| Formula | Symmetry | System | Functional | Remark | Result |
|---|---|---|---|---|---|
| C2 Si1 Ti1 | P6_3mc, hexagonal | -1% biaxial strain in the (0001) plane | DFT (PBEsol) | - | a-axis lattice constant 3.189 angstrom; c-axis length 10.39 angstrom; ρ 3.627 g/cm^3; mean NN distance 1.909 angstrom; minimum first-shell coordination distance d_min of Ti 1.963 angstrom; maximum first-shell bond length around titanium 2.103 angstrom |
| Ge2 Hf1 O8 Zr1 | I-4, tetragonal | +2% biaxial strain in the (001) plane | DFT (PBE) | doubtful | hole conductivity effective mass (directional harmonic mean) 0.934 m_e; elastic strain energy 10.70 meV per atom |
| La1 Lu1 O8 Ta2 | P2, monoclinic | - | SCAN | - | heat of formation -3.54 eV atom⁻¹ |
| F3 Hf2 N3 Pb2 | Pmmm, orthorhombic | - | DFT (PBEsol) | - | computed energy gap 0.00 eV |
| Na1 O3 P1 | R3m, rhombohedral | - | HSE06@PBE | - | computed energy gap 4.64 eV |
| Pt2 Re2 Sb1 Sn1 | R3m, rhombohedral | - | DFT (PBEsol) | - | V/N 19.2 Å^3/atom |
| Cd1 F4 Mg1 | Cmmm, orthorhombic | -0.5% biaxial strain in the (001) plane | DFT (PBE) | - | V/N 13.5 Å^3/atom |
| C6 Ta5 V1 | P-3m1, trigonal | - | DFT (PBE) | - | computed energy gap 0.00 eV |